Calculated properties

## hydroxyl-terminated α-Al2O3(0001) at a bridging OH coverage of 15.3 nm⁻², F atom (bonded to W; accepting an H bond from O; one of 4 alike) of intact adsorbed WOF4, θ = 0.73 nm⁻²
r²SCAN ΔSCF on r²SCAN+rVV10 geometries results
remark: not checked against measurements; less sure, as electrons probably drifted into a level that the hole pulls down
core-level F 1s binding-energy shift (relative to F bonded to W in gaseous WOF4): -2.26 eV
final-state (screening) part of the F 1s shift (relative to F bonded to W in gaseous WOF4): -1.08 eV